DFT results

r2SCAN ΔSCF on r2SCAN+rVV10 geometries gives a Ti atom (in C4H12N2Ti; bonded to 2 N, and to 2 Mo of the surface) of the adsorbed product of the step Ti(NMe2)3* → Ti(NMe2)2* + NMe2* (earlier: Ti(NMe2)4 dissociates at its bond to NMe2) on Mo(110) (clean surface) (coverage 0.89 per nm²) (remark: its lab check passed, but had no case like this; its calibration, in a metal, may not carry over; the product may have lower forms; less sure for a transition metal in a compound) a core-level Ti 2p3/2 binding energy (from the Fermi level, calibrated to one measured line) of 453.76 eV.

DFT (PBEsol) gives polar orthorhombic (Pca21) ZrO2 with Sc on 12.5% of the cation sites and compensating vacancies on 3.12% of the O sites ((001) film at -2% biaxial strain, one quasi-random Zr28Sc4O62 cell, uniform polarization reversal through the tetragonal structure) (remark: the same calculation in r2SCAN+rVV10 missed its lab check; the polar phase is strongly distorted; real films switch at far lower fields) an intrinsic coercive field from the path's steepest slope (forward) of 8.1 MV/cm and an intrinsic coercive field from the path's steepest slope (backward) of 6.9 MV/cm.

LAK ΔSCF on r2SCAN geometries predicts that a Ga atom (with a share of the trapped electrons; neighbours O at 1.87, 1.94 and 1.95 Å; nearest metal Ga at 2.46 Å; 1.35 Å from the defect) at an O vacancy (charge 0; the missing O was bonded to 3 Ga; nearest metals Ga at 1.4 Å, Ga at 1.7 Å, Ga at 2.0 Å, Ga at 3.3 Å and Ga at 3.7 Å) in a-InGaZnO (In:Ga:Zn = 1:4:1) (remark: not checked against measurements; a learned potential made the glass; includes a lasting rearrangement of the glass) has a core-level Ga 2p binding-energy shift (relative to its element's mean in the defect-free film) of -0.11 eV.

r2SCAN+rVV10 gives a C atom (in C11H20O2; bonded to 4 C; one of 2 alike) of reacted 2,2,6,6-tetramethyl-3,5-heptanedione (enol) (turned into C12H23O2 (with CH3 from the slab, on Si)) on a-SiO2 terminated by OSi(CH3)3 (2.1 nm⁻²) and OH (2.1 nm⁻²) (coverage 0.69 per nm²) (remark: one small patch, and a learned potential made the glass; the surface is metastable, as it has a lower form; other products may be lower) a shortest bond length C-C of 1.53 Å, a longest bond length C-C of 1.57 Å and a height above the adsorbate-free surface's top heavy atom of 1.5 Å.

PBEsol on r2SCAN+rVV10 geometries predicts that a wurtzite AlN(0001) slab between two TiC(110) contacts held at equal potential (8 cation planes thick, rock-salt TiC strained to fit the film, single domain) (remark: the same calculation in HSE06 missed its lab check; an electrode reconstructed; an interface reacted) has an electron barrier (interface that the polarization points away from) of 2.22 eV, an electron barrier (interface that the polarization points toward) of 1.83 eV, a hole barrier (interface that the polarization points away from) of 1.99 eV and a hole barrier (interface that the polarization points toward) of 2.38 eV.

TASK on r2SCAN geometries predicts that Ge (Fd-3m) with Mg on 1.56% of the Ge sites (6.8×10²⁰ cm⁻³) (periodic array of neutral dopants, at the undoped r2SCAN lattice, no spin-orbit coupling, conduction band edge taken at L) (remark: not checked against measurements; the band is ill-defined at some k-points) has a spectral weight kept by the unfolded band (at the Fermi surface) of 61 %, a share of the band on Mg (at the Fermi surface) of 2.2 % and a share of the band on the replaced atom before doping (at the Fermi surface) of 1.6 %.

r2SCAN molecular dynamics predicts that a recoiling Mo atom in MoS2 (2H polytype, bonded to 6 S, 150-atom cell at 0 K, at r2SCAN+rVV10's lattice, kicked along [1 -0.71 -0.29 -0.73], 24° from pointing at a bonded neighbour, on a line that passes 1.0 Å from the S atom 2.2 Å ahead, one trajectory after a recoil of 20.6 eV) has a distance of the struck atom from its site (at 6.56 fs) of 0.41 Å, a distance of the struck atom from its site (at 10.36 fs) of 0.63 Å, a distance of the struck atom from its site (at 14.65 fs) of 0.85 Å, a distance of the struck atom from its site (at 21.36 fs) of 1.12 Å, a distance of the struck atom from its site (at 30.19 fs) of 1.40 Å and a distance of the struck atom from its site (at 45.55 fs) of 1.86 Å.

r2SCAN+rVV10 predicts that the reaction SbH3(g) → SbH2* + H* (dissociative adsorption; SbH2 goes to the In atom and H to the As atom) at two bonded surface atoms (bare In and bare As) on clean InAs(110) (1.57 nm² cell) (remark: this method missed its lab check on barriers) has an activation barrier (from the adsorbed state) of 1.03 eV, a transition-state energy (relative to the separated reactants) of 0.42 eV and a reverse barrier of 1.01 eV.

DD-PBE0 on HSE06 geometries predicts that a Zn substitutional on La in A-lanthanum oxide (charge 0, spin 1/2, about Cs symmetry, nucleus: La with 7 O at 2.34 to 2.80 Å, 2.8 Å from the atom with the most spin, mean of 2 alike) (remark: a lower, rearranged state exists) has a net spin on the atom (in its Voronoi cell) of -0.005 electrons.

rev-vdW-DF2//r2SCAN+rVV10 predicts that the etch step *AsH2 + *AsH → *As + AsH3(g) (AsH3 forming from AsH2 and a neighbouring AsH; once the site has reacted with 3 HBr) on bare In0.5Ga0.5As(110) (1.46 nm² cell) (remark: not checked against measurements; a higher saddle may lie on the way; the alloy is an ordered stand-in; the initial surface may have a lower form) has an activation barrier of 1.63 eV.

ωB97X-D3(BJ) predicts that the transition state of the gas-phase ligand exchange Sb(N(CH3)2)3 + Al(CH3)3 → Sb(N(CH3)2)2(CH3) + Al(N(CH3)2)(CH3)2 (singlet path) has a magnitude of the imaginary frequency of 145 cm-1 and a total Hirshfeld charge on the first reactant's atoms of 0.20 e.

PBE0-D3(BJ)//ωB97X-D3(BJ) gives an intermediate of the gas-phase ligand exchange TaHI4 + AlH3 → TaH2I3 + AlH2I (singlet, with both the old and the new bonds) (remark: not checked against measurements) an enthalpy at 298 K relative to the separated reactants of -131.3 kJ/mol.